DFT results

- orthorhombic DyWB₄ (space group Pbam, No. 55): HSE formation energy -0.6 eV per atom